cobalt(II) iodide (P-3m1, no. 164), under an applied pressure of 2 GPa
functional: rev-vdW-DF2
magnetic moment per atom: 0.33 Bohr magnetons per atom

ZrNbCrN3 (Imm2, no. 44), -1.5% (001) biaxial strain
functional: GGA-PBEsol
magnetic moment per atom: 0.34 Bohr magnetons per atom

MgSb2 (P21/m)
functional: LDA
cell volume per atom: 25.7 Å3/atom

ZrTi3O8 (P-4m2), -1.2% biaxial strain in the (110) plane
functional: rigid-ion Morse (force field)
cell volume per atom: 12.1 Å3/atom

SnWSe4 (P2/m, no. 10), under an applied pressure of 3 GPa
functional: rVV10
density of states within about 0.2 eV of the Fermi energy: 0.391 states/eV per atom

GaAlN2 (P3m1, no. 156), -1.5% strain applied along the [0001] axis
functional: GGA-PBE
cell parameter a: 3.183 Å
c-axis length: 5.069 Å
calculated density: 4.658 g cm⁻³
avg. NN distance r_NN: 1.915 Å
minimum first-shell distance around N: 1.897 Å
longest N–neighbour distance in the first coordination sphere: 1.971 Å

α-LiH2N (I-4, no. 82), -4.5% biaxial strain parallel to (110), zero out-of-plane strain
functional: r²SCAN
strain energy per atom: 8.268 meV per atom
average of the two in-plane principal stresses (tension taken as positive): -4.158 GPa

SnSi2O6 (C2), +1.2% biaxial strain in the (100) plane
functional: GGA-PBEsol
longest O–neighbour distance in the first coordination sphere: 1.637 Å
lattice strain perpendicular to the (100) planes: -0.910 %

Cd6HgTe7 (R3m, no. 160), ε = +3% along [0001], all other strain components zero
functional: Stillinger-Weber (force field)
strain energy per atom: 6.732 meV per atom
axial stress under uniaxial loading (tensile positive): 2.093 GPa

Ca2BiTaO6 (I4/m, no. 87)
functional: r²SCAN
remark: doubtful: it includes the strain energy of another functional's geometry
formation enthalpy: -2.65 eV atom⁻¹

SrCuZnGe2 (I-4m2, no. 119), +1.5% (001) biaxial strain
functional: GGA-PBEsol
cell volume per atom: 19.0 Å3/atom

InGaAlN3 (Cm, no. 8), -1.2% (010) biaxial strain
functional: PET-OMat-S (machine-learned potential)
strain energy per atom: 3.556 meV per atom
average of the two in-plane principal stresses (tension taken as positive): -3.801 GPa